Al on Si's site near the interface of SiO2 on the polar faces of 4H-SiC, 1.4 Å into the 4H-SiC from interface 2, the C face, (000-1), of 4H-SiC against SiO2, at a site bonded to 4 C | HISS (remark: one site in one model; one charge is only metastable; includes a wider rearrangement of the stack; the same calculation in HSE06 missed its lab check) | thermodynamic transition level ε(+1/0) relative to the 4H-SiC valence band maximum -0.68 eV